Calculated properties

PBE+U gives triclinic Na2Mn5O10 [P-1] a heat of formation of -1.96 eV/atom.

PBE+U gives rhombohedral Rb2LiV3F12 [R-3m] a heat of formation of -3.23 eV/atom.

PET-OMat-S (machine-learned potential) predicts that BeCd3Hg3S7 [R3m] has a heat of formation of -0.41 eV/atom.

MACE-MPA-0 (machine-learned potential) gives cubic SnIn [Fd-3m] a heat of formation of 0.02 eV/atom.

r²SCAN predicts that tetragonal Pb2BiVO6 [P4/mmm] (remark: not the ground state; doubtful: it includes the strain energy of another functional's geometry) has a heat of formation of -1.50 eV/atom.

r2SCAN+D3(BJ) predicts that RbAu3O2 [P-3m1] (remark: doubtful: it includes the strain energy of another functional's geometry) has a heat of formation of -0.38 eV/atom.

Experimentally, InTe (I4/mcm) has a formation enthalpy of -17.2 kcal/mol (298 K). AM05 gives orthorhombic indium monotelluride [Pnnm] (remark: doubtful: it relaxed to a cell whose proportions differ from the given one's by over 8%) a heat of formation of -0.28 eV/atom.

GGA-PBEsol predicts that orthorhombic Cu2In2HfSnO8 [Imm2] has a heat of formation of -1.60 eV/atom.

r²SCAN predicts that monoclinic GaAlBN3 [Cm] (remark: doubtful: it includes the strain energy of another functional's geometry) has a heat of formation of -0.68 eV/atom.

PET-OMat-S+D3(BJ) (machine-learned potential) predicts that monoclinic InSc5GaN7 [Cm] has a heat of formation of -1.50 eV/atom.

TPSS gives monoclinic Ge3SnO8 [C2/m] (remark: doubtful: it includes the strain energy of another functional's geometry) a heat of formation of -1.70 eV/atom.

rev-vdW-DF2 gives trigonal ScBN2 [P-3m1] (remark: doubtful) a heat of formation of -0.27 eV/atom.

r²SCAN predicts that hexagonal MoReSe4 [P-6m2] (remark: doubtful: it includes the strain energy of another functional's geometry) has a heat of formation of -0.41 eV/atom.

r²SCAN predicts that tetragonal Sr2Mn2ZnSn3 [I4mm] (remark: doubtful: it includes the strain energy of another functional's geometry) has a heat of formation of -0.18 eV/atom.

MACE-MPA-0 (machine-learned potential) gives CoPd3Ni2Si3 [P3m1] a heat of formation of -0.27 eV/atom.

r2SCAN+rVV10 gives oP10-chromium tetraboride (remark: doubtful: it includes the strain energy of another functional's geometry) a heat of formation of -0.27 eV/atom.

GGA-PBE predicts that rhombohedral Pb3Si [R3m] has a heat of formation of 0.39 eV/atom.

PET-OMat-S (machine-learned potential) gives rhombohedral Al5P3As2 [R3m] a heat of formation of -0.56 eV/atom.

PET-OMat-S (machine-learned potential) gives LiAgB2Si2 [P-3m1] a heat of formation of 0.14 eV/atom.

GGA-PBEsol predicts that tetragonal PdPtNi6 [P4/mmm] has a heat of formation of -0.02 eV/atom.

DFT-LDA predicts that tetragonal Sr2TiNbO6 [P4/mmm] has a heat of formation of -3.64 eV/atom.

GGA-PBEsol predicts that hexagonal InBeAs [P63/mmc] has a heat of formation of 0.06 eV/atom.

GGA-PBEsol predicts that orthorhombic WMoO6 [Pmm2] has a heat of formation of -2.10 eV/atom.

GGA-PBE predicts that cubic NiFe [Pm-3m] has a heat of formation of 0.08 eV/atom.